Within hybrid DFT (HSE06), Al2SiSe (space group I-42d, #122) is found to have an energy of formation of -0.38 eV per atom.
the tantalum niobium carbide Ta3NbC (space group C2/m, #12) was studied in r2SCAN+SOC (remark: doubtful: it includes the strain energy of another functional's geometry), where its energy of formation equals -0.36 eV per atom.
Zr2TiNbN4 (space group P4mm) was studied in MACE-MPA-0 (machine-learned potential), where its energy of formation equals -1.53 eV per atom.
Sc5Al3 intermetallic (space group I4/mmm, #139) was studied in PET-OMat-S (machine-learned potential), where its energy of formation equals -0.34 eV per atom.
CaNiAsN (space group P4/nmm, #129) was studied in hybrid DFT (HSE06) (remark: doubtful: it includes the strain energy of another functional's geometry), where its energy of formation equals -0.66 eV per atom.
Ca2Ir4ZnGa3 intermetallic (space group P-4m2, #115) was studied in rSCAN (remark: doubtful: it includes the strain energy of another functional's geometry), where its energy of formation equals -0.59 eV per atom.
Within DFT-PBEsol, La6NO5 (space group C2/m) is found to have an energy of formation of -2.72 eV per atom.
CaMgAg2Au3 (space group C2) was studied in BEEF-vdW, where its energy of formation equals -0.45 eV per atom.
Within DFT-PBEsol, SnGe4S2Te3 (space group R3m, #160) is found to have an energy of formation of -0.18 eV per atom.
Within rMS-RPBEl, In2SnBr2I2 (space group C2/m, #12) (remark: doubtful: it includes the strain energy of another functional's geometry) is found to have an energy of formation of -0.50 eV per atom.
GeBiSbTe4 (space group Cm, #8) was studied in rev-vdW-DF2, where its energy of formation equals -0.13 eV per atom.
Within DFT (r2SCAN), the copper cadmium oxide Cu2CdO4 (space group Fd-3m, #227) (remark: doubtful) is found to have an energy of formation of -0.67 eV per atom.
Ta3NbNi16Al4 (space group P-43m) was studied in BEEF-vdW (remark: doubtful: it includes the strain energy of another functional's geometry), where its energy of formation equals -0.29 eV per atom.
Sr2Ca2SO3 (space group Imm2) was studied in DFT (r2SCAN), where its energy of formation equals -2.76 eV per atom.
Within PET-OMAD-S+D3(BJ) (machine-learned potential), Ba4Pd2TeS (space group Imma, #74) is found to have an energy of formation of -1.03 eV per atom.
Within hybrid DFT (HSE06), the calcium iridium nickel phosphide CaIrNiP2 (space group I-4m2, #119) (remark: doubtful: it includes the strain energy of another functional's geometry) is found to have an energy of formation of -0.84 eV per atom.